Simulation summary

According to r2SCAN, ordered NiGe0.25Si0.75 [P2_1/m, monoclinic] has an incompressibility of 172 GPa.
According to r2SCAN, Ni2Cu5Sn6Bi2 [P-3m1, trigonal] has an incompressibility of 83 GPa.